DFT results

* fluorinated (001) surface of monoclinic HfO2 with a bridging F coverage of 7.6 nm⁻², surface Hf atom (bonded to 4 O and 2 F, and to Cl of the adsorbate; 1.1 Å below the adsorbate-free surface's top heavy atom) beside intact adsorbed TiCl4, areal coverage of 0.95 per square nanometer: PBEsol ΔSCF on r2SCAN+rVV10 geometries (remark: its lab check passed, but had no case like this; one of several forms of this termination; the surface is metastable, as it has a lower form; its calibration, in a metal, may not carry over; less sure for a transition metal in a compound) Hf 4f7/2 BE (vs. E_vac of the adsorbate-free surface, one-point calibration to experiment) 22.60 eV